HISS predicts that an O vacancy with added NH near the interface of amorphous SiO2 on amorphous InGaZnO4 (model 2) (1.3 Å into the amorphous InGaZnO4 from interface 2) (remark: one site in one model; a lower structure may be missing; includes a wider rearrangement of the stack; an unsure charge correction; not checked against measurements) has a binding energy (positive if bound) relative to a free NH radical (Fermi level at mid-gap of amorphous InGaZnO4) of 1.81 eV.